Simulation summary

DFT-LDA predicts that anatase-type TiO2 ((112) epilayer, biaxial strain +3%, SG C2/c, parent anatase axes, a ≤ b) (remark: the same calculation in r2SCAN+rVV10 missed its lab check; r2SCAN+rVV10 missed a lab check of how strain shifts anatase's soft mode) has a soft-mode frequency along a of 228 cm-1, a soft-mode frequency along b of 228 cm-1, a soft-mode frequency along c of 329 cm-1, a soft-mode share of the ionic permittivity along a of 0.47, a soft-mode share of the ionic permittivity along b of 0.47 and a soft-mode share of the ionic permittivity along c of 0.92. r2SCAN+rVV10 predicts that a rutile TiO2 supercell (16 formula units) containing 2 interstitial H plus 1 Ba substituting for Ti (minimum-energy configuration among those examined, no residual stress, sp. gr. P1, rutile parent-cell axes (a ≤ b)) (remark: this method missed its lab check; the rutile cell is partly reconstructed; the rutile cell can't hold a distortion that may lower it; the cell is polar, so this may be a frozen ferroelectric's response; undoped rutile TiO2 comes out much too soft) has a soft-mode frequency along a of 39 cm-1, a soft-mode frequency along b of 39 cm-1, a soft-mode frequency along c of 103 cm-1, a soft-mode share of the ionic permittivity along a of 0.16, a soft-mode share of the ionic permittivity along b of 0.15 and a soft-mode share of the ionic permittivity along c of 0.14. DFT (PBEsol) predicts that anatase TiO2 with 2 Ga for Ti and 2 interstitial Li in 8 formula units (lowest arrangement found, stress-free, space group P-1, the ideal anatase cell's axes a ≤ b) (remark: the same calculation in r2SCAN+rVV10 missed its lab check) has a soft-mode frequency along a of 102 cm-1, a soft-mode frequency along b of 189 cm-1, a soft-mode frequency along c of 132 cm-1, a soft-mode share of the ionic permittivity along a of 0.69, a soft-mode share of the ionic permittivity along b of 0.42 and a soft-mode share of the ionic permittivity along c of 0.11. DFT-LDA gives rock-salt MgO with 4 Sr for Mg in 16 formula units (one quasi-random cell, stress-free, space group Cm, pseudocubic axes a ≤ b ≤ c) (remark: the same calculation in r2SCAN+rVV10 missed its lab check; the cell is polar, so this may be a frozen ferroelectric's response) a soft-mode frequency along a of 28 cm-1, a soft-mode frequency along b of 28 cm-1, a soft-mode frequency along c of 97 cm-1, a soft-mode share of the ionic permittivity along a of 0.82, a soft-mode share of the ionic permittivity along b of 0.82 and a soft-mode share of the ionic permittivity along c of 0.34. DFT-LDA gives a rutile TiO2 supercell (8 formula units) containing 1 interstitial H plus 1 Al substituting for Ti (lowest-energy configuration found, (001) film under -2% biaxial strain, space group P1, ideal rutile axes with a ≤ b) (remark: the same calculation in r2SCAN+rVV10 missed its lab check; r2SCAN+rVV10 missed a lab check of how strain shifts anatase's soft mode; undoped rutile TiO2 comes out much too soft) a soft-mode frequency along a of 62 cm-1, a soft-mode frequency along b of 62 cm-1, a soft-mode frequency along c of 121 cm-1, a soft-mode share of the ionic permittivity along a of 0.14, a soft-mode share of the ionic permittivity along b of 0.17 and a soft-mode share of the ionic permittivity along c of 0.34. DFT (PBEsol) predicts that Ruddlesden-Popper Sr3Ti2O7 with 2 Ca for Sr in 2 formula units (lowest arrangement found, stress-free, space group Cc, the ideal Ruddlesden-Popper cell's axes a ≤ b) (remark: the same calculation in r2SCAN+rVV10 missed its lab check; the cell is polar, so this may be a frozen ferroelectric's response) has a soft-mode frequency along a of 143 cm-1, a soft-mode frequency along b of 143 cm-1, a soft-mode frequency along c of 223 cm-1, a soft-mode share of the ionic permittivity along a of 0.11, a soft-mode share of the ionic permittivity along b of 0.11 and a soft-mode share of the ionic permittivity along c of 0.12. DFT-LDA gives rutile-type TiO2 with 1 Sc and 1 Sb substituted on the Ti sublattice per 8-formula-unit cell (lowest-energy configuration found, zero stress, space group C2/m, axes of the ideal rutile cell with a ≤ b) (remark: the same calculation in r2SCAN+rVV10 missed its lab check; undoped rutile TiO2 comes out much too soft) a soft-mode frequency along a of 117 cm-1, a soft-mode frequency along b of 117 cm-1, a soft-mode frequency along c of 88 cm-1, a soft-mode share of the ionic permittivity along a of 0.23, a soft-mode share of the ionic permittivity along b of 0.23 and a soft-mode share of the ionic permittivity along c of 0.79. DFT-LDA predicts that r-TiO2 (rutile phase) ((101) film strained 25% of the way to the lattice of RuO2, space group P21/c, the ideal rutile cell's axes) (remark: the same calculation in r2SCAN+rVV10 missed its lab check; r2SCAN+rVV10 missed a lab check of how strain shifts anatase's soft mode; undoped rutile TiO2 comes out much too soft) has a soft-mode frequency along a of 128 cm-1, a soft-mode frequency along b of 138 cm-1, a soft-mode frequency along c of 128 cm-1, a soft-mode share of the ionic permittivity along a of 0.52, a soft-mode share of the ionic permittivity along b of 0.96 and a soft-mode share of the ionic permittivity along c of 0.52. DFT-LDA gives perovskite (SrTiO3)_8 containing 1 Ti-site Mg and 2 Sr-site La (minimum-energy configuration among those sampled, fully optimized, P1 symmetry, a ≤ b ≤ c in pseudocubic notation) (remark: the same calculation in r2SCAN+rVV10 missed its lab check; functionals disagree on how polar it is; the cell is polar, so this may be a frozen ferroelectric's response; omits the quantum motion that keeps real SrTiO3 non-polar) a soft-mode frequency along a of 81 cm-1, a soft-mode frequency along b of 110 cm-1, a soft-mode frequency along c of 35 cm-1, a soft-mode share of the ionic permittivity along a of 0.55, a soft-mode share of the ionic permittivity along b of 0.30 and a soft-mode share of the ionic permittivity along c of 0.12. DFT-LDA gives r-TiO2 (rutile phase) ((100) film clamped to the lattice of IrO2, space group Pnn2, the ideal rutile cell's axes) (remark: the same calculation in r2SCAN+rVV10 missed its lab check; the cell is polar, so this may be a frozen ferroelectric's response; r2SCAN+rVV10 missed a lab check of how strain shifts anatase's soft mode; undoped rutile TiO2 comes out much too soft) a soft-mode frequency along a of 173 cm-1, a soft-mode frequency along b of 176 cm-1, a soft-mode frequency along c of 256 cm-1, a soft-mode share of the ionic permittivity along a of 0.81, a soft-mode share of the ionic permittivity along b of 0.80 and a soft-mode share of the ionic permittivity along c of 0.94. DFT-LDA gives RP-structured Ca2TiO4 ((001) epilayer, biaxial strain +2%, SG P42/ncm, ideal R-P axes, a ≤ b) (remark: the same calculation in r2SCAN+rVV10 missed its lab check; r2SCAN+rVV10 missed a lab check of how strain shifts anatase's soft mode) a soft-mode frequency along a of 88 cm-1, a soft-mode frequency along b of 88 cm-1, a soft-mode frequency along c of 191 cm-1, a soft-mode share of the ionic permittivity along a of 0.20, a soft-mode share of the ionic permittivity along b of 0.20 and a soft-mode share of the ionic permittivity along c of 0.15. r2SCAN+rVV10 predicts that anatase-type TiO2 ((001) film strained 50% of the way to the lattice of CaRuO3, space group I41/amd, the ideal anatase cell's axes a ≤ b) (remark: this method missed its lab check; r2SCAN+rVV10 missed a lab check of how strain shifts anatase's soft mode) has a soft-mode frequency along a of 227 cm-1, a soft-mode frequency along b of 227 cm-1, a soft-mode frequency along c of 344 cm-1, a soft-mode share of the ionic permittivity along a of 0.87, a soft-mode share of the ionic permittivity along b of 0.87 and a soft-mode share of the ionic permittivity along c of 1. r2SCAN+rVV10 gives anatase-phase TiO2 in which zirconium replaces 6 of the titanium atoms in 8 formula units (stress-free P-1 structure, one SQS configuration, indexed on the ideal anatase cell with a ≤ b) (remark: this method missed its lab check) a soft-mode frequency along a of 255 cm-1, a soft-mode frequency along b of 147 cm-1, a soft-mode frequency along c of 319 cm-1, a soft-mode share of the ionic permittivity along a of 0.51, a soft-mode share of the ionic permittivity along b of 0.17 and a soft-mode share of the ionic permittivity along c of 0.32. r2SCAN+rVV10 predicts that (Ga, Ta) co-doped SrHfO3 perovskite (1 Ga and 1 Ta on Hf sites per 8 f.u.) (lowest-energy config. found, stress = 0, SG P-1, pseudocubic a ≤ b ≤ c) (remark: this method missed its lab check) has a soft-mode frequency along a of 203 cm-1, a soft-mode frequency along b of 197 cm-1, a soft-mode frequency along c of 189 cm-1, a soft-mode share of the ionic permittivity along a of 0.11, a soft-mode share of the ionic permittivity along b of 0.10 and a soft-mode share of the ionic permittivity along c of 0.16. r2SCAN+rVV10 predicts that perovskite BaTiO3:Mg (1 Mg_Ba per 8 f.u.) (SG P4mm, σ_ij = 0, pseudocubic a ≤ b ≤ c) (remark: this method missed its lab check; the cell is polar, so this may be a frozen ferroelectric's response) has a soft-mode frequency along a of 86 cm-1, a soft-mode frequency along b of 86 cm-1, a soft-mode frequency along c of 162 cm-1, a soft-mode share of the ionic permittivity along a of 0.40, a soft-mode share of the ionic permittivity along b of 0.40 and a soft-mode share of the ionic permittivity along c of 0.22. r2SCAN+rVV10 predicts that rutile-type TiO2 with 2 substitutional Al on the Ti sublattice and 1 vacancy on the O sublattice per 16-formula-unit cell (most stable configuration found, (001)-oriented film, +1% in-plane biaxial strain, Cm symmetry, axes of the ideal rutile cell, a ≤ b) (remark: this method missed its lab check; the rutile cell can't hold a distortion that may lower it; functionals disagree on whether it's polar; the cell is polar, so this may be a frozen ferroelectric's response; r2SCAN+rVV10 missed a lab check of how strain shifts anatase's soft mode; undoped rutile TiO2 comes out much too soft) has a soft-mode frequency along a of 66 cm-1, a soft-mode frequency along b of 66 cm-1, a soft-mode frequency along c of 42 cm-1, a soft-mode share of the ionic permittivity along a of 0.54, a soft-mode share of the ionic permittivity along b of 0.54 and a soft-mode share of the ionic permittivity along c of 0.86. DFT (PBEsol) gives perovskite CaTiO3 with 1 Y for Ti and 1 Nb for Ti in 8 formula units (lowest arrangement found, stress-free, space group P1, pseudocubic axes a ≤ b ≤ c) (remark: the same calculation in r2SCAN+rVV10 missed its lab check; the cell is polar, so this may be a frozen ferroelectric's response) a soft-mode frequency along a of 58 cm-1, a soft-mode frequency along b of 68 cm-1, a soft-mode frequency along c of 81 cm-1, a soft-mode share of the ionic permittivity along a of 0.23, a soft-mode share of the ionic permittivity along b of 0.12 and a soft-mode share of the ionic permittivity along c of 0.10. DFT-LDA predicts that the perovskite modification of SrHfO3 (+1% biaxial strain in the (001) film plane, Pnma symmetry, axes of the pseudocubic cell with a ≤ b) (remark: the same calculation in r2SCAN+rVV10 missed its lab check; r2SCAN+rVV10 missed a lab check of how strain shifts anatase's soft mode) has a soft-mode frequency along a of 133 cm-1, a soft-mode frequency along b of 133 cm-1, a soft-mode frequency along c of 125 cm-1, a soft-mode share of the ionic permittivity along a of 0.15, a soft-mode share of the ionic permittivity along b of 0.15 and a soft-mode share of the ionic permittivity along c of 0.27. DFT-LDA gives (La, Na) co-doped SrTiO3 perovskite (1 La and 1 Na on Sr sites per 4 f.u.) (lowest arrangement found, stress-free, space group Amm2, pseudocubic axes a ≤ b ≤ c) (remark: the same calculation in r2SCAN+rVV10 missed its lab check; functionals disagree on how polar it is; the soft mode is very sensitive to the pseudopotentials; the cell is polar, so this may be a frozen ferroelectric's response; omits the quantum motion that keeps real SrTiO3 non-polar) a soft-mode frequency along a of 54 cm-1, a soft-mode frequency along b of 60 cm-1, a soft-mode frequency along c of 82 cm-1, a soft-mode share of the ionic permittivity along a of 0.75, a soft-mode share of the ionic permittivity along b of 0.54 and a soft-mode share of the ionic permittivity along c of 0.12. r2SCAN+rVV10 predicts that an anatase TiO2 supercell of 8 formula units with 1 La and 1 P substituting for Ti (stress-free P1 structure, lowest-energy arrangement identified, parent anatase axes, a ≤ b) (remark: this method missed its lab check; the anatase cell is probably only metastable; the anatase cell is partly reconstructed) has a soft-mode frequency along a of 80 cm-1, a soft-mode frequency along b of 221 cm-1, a soft-mode frequency along c of 221 cm-1, a soft-mode share of the ionic permittivity along a of 0.12, a soft-mode share of the ionic permittivity along b of 0.16 and a soft-mode share of the ionic permittivity along c of 0.10. r2SCAN+rVV10 predicts that perovskite SrTiO3:Hf (7 Hf_Ti per 8 f.u.) (single SQS, zero stress, space group P-1, pseudocubic axes a ≤ b ≤ c) (remark: this method missed its lab check; omits the quantum motion that keeps real SrTiO3 non-polar) has a soft-mode frequency along a of 175 cm-1, a soft-mode frequency along b of 195 cm-1, a soft-mode frequency along c of 189 cm-1, a soft-mode share of the ionic permittivity along a of 0.11, a soft-mode share of the ionic permittivity along b of 0.11 and a soft-mode share of the ionic permittivity along c of 0.22. DFT (PBEsol) gives rutile-type TiO2 with 2 substitutional Al on the Ti sublattice and 1 vacancy on the O sublattice per 16-formula-unit cell (film orientation: (110), strain: 50% of that for lattice match to IrO2, configuration: lowest-energy found, space group: Cm, axes: ideal rutile (a ≤ b)) (remark: the same calculation in r2SCAN+rVV10 missed its lab check; the rutile cell can't hold a distortion that may lower it; for one orientation of the dopants; the cell is polar, so this may be a frozen ferroelectric's response; r2SCAN+rVV10 missed a lab check of how strain shifts anatase's soft mode; undoped rutile TiO2 comes out much too soft) a soft-mode frequency along a of 70 cm-1, a soft-mode frequency along b of 70 cm-1, a soft-mode frequency along c of 102 cm-1, a soft-mode share of the ionic permittivity along a of 0.11, a soft-mode share of the ionic permittivity along b of 0.11 and a soft-mode share of the ionic permittivity along c of 0.16. DFT-LDA gives a (110) superlattice of rutile TiO2 and GeO2 (1 and 3 cation planes in turn, stress-free, space group Pmm2, the ideal rutile cell's axes a ≤ b) (remark: the same calculation in r2SCAN+rVV10 missed its lab check; functionals disagree on whether it's polar; the cell is polar, so this may be a frozen ferroelectric's response; undoped rutile TiO2 comes out much too soft) a soft-mode frequency along a of 273 cm-1, a soft-mode frequency along b of 273 cm-1, a soft-mode frequency along c of 48 cm-1, a soft-mode share of the ionic permittivity along a of 0.25, a soft-mode share of the ionic permittivity along b of 0.25 and a soft-mode share of the ionic permittivity along c of 0.86. r2SCAN+rVV10 predicts that (Mg, W) co-doped SrTiO3 perovskite (1 Mg and 1 W on Ti sites per 4 f.u.) (lowest-energy config. found, stress = 0, SG P-1, pseudocubic a ≤ b ≤ c) (remark: this method missed its lab check; its symmetry isn't settled; omits the quantum motion that keeps real SrTiO3 non-polar) has a soft-mode frequency along a of 75 cm-1, a soft-mode frequency along b of 75 cm-1, a soft-mode frequency along c of 81 cm-1, a soft-mode share of the ionic permittivity along a of 0.29, a soft-mode share of the ionic permittivity along b of 0.43 and a soft-mode share of the ionic permittivity along c of 0.83. DFT (PBEsol) gives a (110) superlattice of rutile TiO2 and ZrO2 (1 and 3 cation planes in turn, stress-free, space group Pm, the ideal rutile cell's axes a ≤ b) (remark: the same calculation in r2SCAN+rVV10 missed its lab check; the cell is polar, so this may be a frozen ferroelectric's response; undoped rutile TiO2 comes out much too soft) a soft-mode frequency along a of 166 cm-1, a soft-mode frequency along b of 166 cm-1, a soft-mode frequency along c of 257 cm-1, a soft-mode share of the ionic permittivity along a of 0.23, a soft-mode share of the ionic permittivity along b of 0.23 and a soft-mode share of the ionic permittivity along c of 0.11. DFT (PBEsol) predicts that perovskite SrTiO3:Zr (1 Zr_Ti per 4 f.u.) (pseudomorphic (001) film on LaNiO3, P4 phase, pseudocubic frame with a ≤ b) (remark: the same calculation in r2SCAN+rVV10 missed its lab check; for one orientation of the dopants; the cell is polar, so this may be a frozen ferroelectric's response; r2SCAN+rVV10 missed a lab check of how strain shifts anatase's soft mode; omits the quantum motion that keeps real SrTiO3 non-polar) has a soft-mode frequency along a of 145 cm-1, a soft-mode frequency along b of 145 cm-1, a soft-mode frequency along c of 134 cm-1, a soft-mode share of the ionic permittivity along a of 0.15, a soft-mode share of the ionic permittivity along b of 0.15 and a soft-mode share of the ionic permittivity along c of 0.37. DFT-LDA gives perovskite SrTiO3:Sn (7 Sn_Ti per 8 f.u.) (single SQS, zero stress, space group P-1, pseudocubic axes a ≤ b ≤ c) (remark: the same calculation in r2SCAN+rVV10 missed its lab check; omits the quantum motion that keeps real SrTiO3 non-polar) a soft-mode frequency along a of 149 cm-1, a soft-mode frequency along b of 218 cm-1, a soft-mode frequency along c of 247 cm-1, a soft-mode share of the ionic permittivity along a of 0.16, a soft-mode share of the ionic permittivity along b of 0.11 and a soft-mode share of the ionic permittivity along c of 0.10. DFT (PBEsol) gives a (110) superlattice of rutile TiO2 and GeO2 (2 and 1 cation planes in turn, stress-free, space group Cmmm, the ideal rutile cell's axes a ≤ b) (remark: the same calculation in r2SCAN+rVV10 missed its lab check; undoped rutile TiO2 comes out much too soft) a soft-mode frequency along a of 85 cm-1, a soft-mode frequency along b of 85 cm-1, a soft-mode frequency along c of 48 cm-1, a soft-mode share of the ionic permittivity along a of 0.17, a soft-mode share of the ionic permittivity along b of 0.17 and a soft-mode share of the ionic permittivity along c of 0.83. DFT-LDA gives perovskite SrTiO3:Ca (4 Ca_Sr per 8 f.u.) (one quasi-random cell, (001) film clamped to the lattice of LaNiO3, space group Pm, pseudocubic axes a ≤ b) (remark: the same calculation in r2SCAN+rVV10 missed its lab check; the perovskite cell's tilts and polarity may come from its cation order; for one orientation of the dopants; the cell is polar, so this may be a frozen ferroelectric's response; r2SCAN+rVV10 missed a lab check of how strain shifts anatase's soft mode; omits the quantum motion that keeps real SrTiO3 non-polar) a soft-mode frequency along a of 105 cm-1, a soft-mode frequency along b of 97 cm-1, a soft-mode frequency along c of 118 cm-1, a soft-mode share of the ionic permittivity along a of 0.10, a soft-mode share of the ionic permittivity along b of 0.16 and a soft-mode share of the ionic permittivity along c of 0.17. DFT-LDA predicts that perovskite BaTiO3:Zr (3 Zr_Ti per 8 f.u.) (SG Cm, 1 SQS, stress = 0, pseudocubic a ≤ b ≤ c) (remark: the same calculation in r2SCAN+rVV10 missed its lab check; the cell is polar, so this may be a frozen ferroelectric's response) has a soft-mode frequency along a of 131 cm-1, a soft-mode frequency along b of 119 cm-1, a soft-mode frequency along c of 119 cm-1, a soft-mode share of the ionic permittivity along a of 0.54, a soft-mode share of the ionic permittivity along b of 0.25 and a soft-mode share of the ionic permittivity along c of 0.25. r2SCAN+rVV10 predicts that the perovskite modification of SrTiO3 ((110) film clamped to the lattice of LaNiO3, space group Imm2, pseudocubic axes a ≤ b) (remark: this method missed its lab check; functionals disagree on whether it's polar; the cell is polar, so this may be a frozen ferroelectric's response; r2SCAN+rVV10 missed a lab check of how strain shifts anatase's soft mode; omits the quantum motion that keeps real SrTiO3 non-polar) has a soft-mode frequency along a of 44 cm-1, a soft-mode frequency along b of 44 cm-1, a soft-mode frequency along c of 158 cm-1, a soft-mode share of the ionic permittivity along a of 0.77, a soft-mode share of the ionic permittivity along b of 0.77 and a soft-mode share of the ionic permittivity along c of 0.18. DFT-LDA gives perovskite SrTiO3:Hf (1 Hf_Ti per 4 f.u.) (biaxially strained (110) film, ε = 0%, space group P1, pseudo-cubic frame with a ≤ b) (remark: the same calculation in r2SCAN+rVV10 missed its lab check; for one orientation of the dopants; the cell is polar, so this may be a frozen ferroelectric's response; r2SCAN+rVV10 missed a lab check of how strain shifts anatase's soft mode; omits the quantum motion that keeps real SrTiO3 non-polar) a soft-mode frequency along a of 87 cm-1, a soft-mode frequency along b of 40 cm-1, a soft-mode frequency along c of 133 cm-1, a soft-mode share of the ionic permittivity along a of 0.20, a soft-mode share of the ionic permittivity along b of 0.13 and a soft-mode share of the ionic permittivity along c of 0.15.